Computed values

| Formula | Symmetry | System | Method | on-site force constant along the stiffest axis (all other atoms fixed) [eV/Å²] | Self-force constant along the middle principal axis with the rest of the lattice frozen [eV/Å²] | on-site force constant along the softest direction (all other atoms fixed) [eV/Å²] |
|---|---|---|---|---|---|---|
| 4H-SiC | - | pair made of a substitutional B impurity at the Si site and an interstitial O atom, 4H polytype, charge -1, Cs symmetry, atom: the defect's B, with 1 O and 3 C as neighbours | r2SCAN meta-GGA | 32.6 | 16.4 | 16.2 |
| alpha-GaN | - | pair made of a substitutional P impurity at the N site and an interstitial Be atom, charge +2, Cs symmetry, atom: the defect's Be, with 3 N and 6 Ga as neighbours | r2SCAN meta-GGA | 16.0 | 15.3 | 6.69 |
| monoclinic ZrO2 | P21/c | pair made of a substitutional Ge impurity at the Zr site and interstitial O, charge +1, C1 symmetry, atom: the defect's O, with 1 O and 2 Zr as neighbours | r2SCAN meta-GGA | 38.1 | 10.8 | 3.55 |